[r²SCAN on PBEsol geometries] NbSi2 (space group P6_222, #180), randomly placed interstitial O atoms, 12.2 for every 100 atomic sites of the perfect crystal: rough proportion of the projected density of states (PDOS) at the Fermi energy due to niobium = 81 %, rough proportion of the projected density of states (PDOS) at the Fermi energy due to silicon = 15 %, rough proportion of the projected density of states (PDOS) at the Fermi energy due to oxygen = 4 %
[r²SCAN on PBEsol geometries] HfN (space group Fm-3m), randomly placed S atoms on N sites, 12.0 per 100 lattice sites, or 24% of the N sites: rough proportion of the projected density of states (PDOS) at the Fermi energy due to hafnium = 85 %, rough proportion of the projected density of states (PDOS) at the Fermi energy due to nitrogen = 12 %, rough proportion of the projected density of states (PDOS) at the Fermi energy due to sulfur = 3 %
[r²SCAN on PBEsol geometries] RhAl (space group Pm-3m), randomly placed Ru atoms on Rh sites, 2.8 per 100 lattice sites, or 6% of the Rh sites: rough proportion of the projected density of states (PDOS) at the Fermi energy due to rhodium = 90 %, rough proportion of the projected density of states (PDOS) at the Fermi energy due to aluminum = 5 %, rough proportion of the projected density of states (PDOS) at the Fermi energy due to ruthenium = 5 %
[r²SCAN on PBEsol geometries] CoSi2 (space group Fm-3m, #225), randomly placed Si atoms on Co sites, concentration 36% on the cobalt sublattice, 12.1 per 100 sites overall (remark: a cell changed shape, which a film might not allow): rough proportion of the projected density of states (PDOS) at the Fermi energy due to cobalt = 56 %, rough proportion of the projected density of states (PDOS) at the Fermi energy due to silicon = 44 %